DFT results

When a defect pair of silicon-site aluminum and carbon-site oxygen in 4H-silicon carbide (polytype 4H, defect charge +1, positions: Si (4-fold C coordination, 1.88-1.89 Å) and C (4-fold Si coordination, 1.88-1.90 Å)) is calculated with DFT (r2SCAN), the Bader charge of C (mean over 2 atoms 3.9 Å from the defect's centre) is -2.73 e and the Bader charge of Si (mean over 3 atoms 3.9 Å from the defect's centre) is 2.74 e.